Simulation summary

Within mBEEF, a (001)-oriented slab of CuNi (~12 Å thick, outermost Cu replaced by Ru) (remark: doubtful) is found to have a workfunction of 4.96 eV. The point defect Co_Fe in tetragonal AlFe2CrC [P4/mmm, No. 123] (substituted fraction x = 1/12) was studied in DFT (PBEsol), where its DOS near EF (about ±0.4 eV) equals 0.859 states/eV per atom, its spin polarisation near the Fermi level equals -11.51 %, its net spin magnetic moment per cell equals 15.62 μ_B and its maximum spin magnetic moment on a single atom equals 1.093 μ_B. rhombohedral SnCoSc2O6 [R3, No. 146] was studied in r2SCAN+rVV10, where its maximum spin magnetic moment on a single atom equals 2.629 μ_B. Within PET-OMat-S (machine-learned potential), the (100) surface plane of tetragonal AlFe2 [I4/mmm, No. 139] (film 7.2 angstroms in thickness) is found to have a γ_surf of 2.31 J/m^2. Within r2SCAN meta-GGA, the point defect Fe_Ru in tetragonal Ru2SrGeAs [I4mm, No. 107] (substituted fraction x = 1/10) is found to have a lattice parameter a of 4.232 Å, a unit cell dimension c of 10.65 Å, an average bond length at the dopant site (4 nearest neighbors) of 2.347 Å and an atomic volume change ΔΩ/Ω0 of -0.751 %. The point defect Va_Ru^{0} (8-fold site) in rhombohedral AlCuRu4Mo2 [R-3m, No. 166] (relative to the pure elements, supercell of 32 atoms) was studied in DFT (PBEsol), where its formation energy E_f equals 1.76 eV. Within HSE06 hybrid DFT, the (311) surface plane of α-Po (film 8.0 angstroms in thickness) (remark: doubtful: it includes the strain energy of another functional's geometry) is found to have a γ_surf of 0.18 J/m^2. Within DFT (PBEsol), the point defect Re_Mn in tetragonal RhMnBaP2 [I-4m2, No. 119] (substituted fraction x = 1/5) is found to have a DOS near EF (about ±0.4 eV) of 0.537 states/eV per atom.